Simulation summary

Cu$_2$HgSnS$_4$ in Aem2; PBEsol; mean atomic volume 21 A^3/atom
Cu$_3$Se$_2$ in R32; SCAN; electronic density of states near the Fermi level (within about 0.2 eV) 0.850 states/eV per atom
In3GaO in Pm-3m, on the lattice of Y3GaO; MACE-MPA-0 (machine-learned potential); incompressibility 33 GPa
Na6Si2O7 in P2/c; AM05; computed smallest valence-to-conduction band gap at the same k-point 3.640 eV
Hg$_2$Pb$_2$SSe$_3$ in P3m1; SOGGA11; harmonic mean of the directional hole effective masses 1.277 m_0
Pb$_2$SnTi$_3$O$_9$ in Cmmm; mTASK; median optical transition energy 6.573 eV
Ni$_2$CuAl in P2/m; MACE-MPA-0 (machine-learned potential) (remark: without LO-TO splitting); highest Γ-point phonon frequency 317 cm-1
tetragonal TiRh, +1.5% shear strain between [100] and [001]; HSE06; computed E$_{gap}$ 0.0 eV [measured: unstrained TiRh (phase not stated): band gap = 0 eV (a metal, no gap)]
SO$_3$ in R$\bar{3}$c; r2SCAN; elastic stiffness constant C$_{44}$ 309.4 GPa; isotropic Poisson ratio (VRH) 0.086; longitudinal wave speed c$_L$ in a polycrystal 10.87 km/s; polycrystalline transverse sound velocity 7.312 km/s; Debye temperature from elastic wave velocities 1204 K
CaAg2Si2 in I4/mmm, -2.4% biaxial strain in the (100) plane; r2SCAN; mean atomic volume 18 A^3/atom
chalcopyrite CuAlS$_2$, +2.25% shear strain between [100] and [001]; sX-LDA; computed E$_{gap}$ 3.2 eV [measured: unstrained CuAlS2 (I-42d): band gap = 3.45 eV]
BaAl$_2$Hf$_2$O$_8$ in P$\bar{3}$; SevenNet-l3i5 (machine-learned potential); incompressibility 63 GPa
C$_3$H$_6$CrN$_2$O$_6$ in P2$_1$/m; r2SCAN+rVV10; mean atomic volume 10 A^3/atom
Cu$_2$HgPbSe$_2$Te$_2$ in C2, -3% uniaxial strain along [001]; PET-MAD-S 1.6 (machine-learned potential); total energy per atom referenced to zero strain 1.872 meV atom⁻¹; longitudinal stress in uniaxial tension (+) or compression (−) -0.654 GPa
Pt5NiZn4 in P4/mmm; PBEsol; lattice constant a 2.802 Å; c 17.52 Å; ρ$_{calc}$ 15.64 g/cc; mean distance to the closest neighbouring atom 2.636 Å
CdSiAsP in I2$_1$2$_1$2$_1$; r2SCAN; mean atomic volume 23 A^3/atom